First-principles data

formula & space group & case & theory & result \\
\hline
NbO₈TaY₂ & P2 & - & DFT-r2SCAN & average distance from the Y site to its 8 nearest neighbors 2.367 angstrom \\
BiNa₃O₄ & Cmmm & -2.4% isotropic strain within the (001) plane & DFT-PBEsol & lowest q = 0 optical phonon frequency ν_opt (minus sign if imaginary) 82.91 cm⁻¹ \\
Cd₅S₂Se₂Te & I4̄m2 & ε_[001] = -3%, uniaxial & DFT-PBEsol & electron effective mass m* 0.06 mₑ \\
GaMgRuZr & F4̄3m & - & DFT-r2SCAN & density of states within about 0.2 eV of the Fermi energy 0.575 states/eV per atom; average vF 4.610 10⁵ m/s \\